* a-SiO2 with 2.1 OSiMe3/nm² and 2.1 OH/nm², etch step (*O)3Si(OH) + HF(g) + NH3(g) → (*O)2SiF(OH) + *OH + NH3(g) (HF breaking the Si-O back bond, with NH3 as the proton's relay), at the Si atom initially coordinated to four O atoms at 1.60, 1.61, 1.62 and 1.65 Å, breaking the 1.61 Å bond, 1.45 nm² supercell: RPBE//r2SCAN+rVV10 (remark: r2SCAN+rVV10 missed its lab check on barriers; a lower path may exist; a proton is already shared or passed in the adsorbed state; one patch of a glass that a learned potential made; one site of one small amorphous model) activation barrier relative to the adsorbed reactants 1.43 eV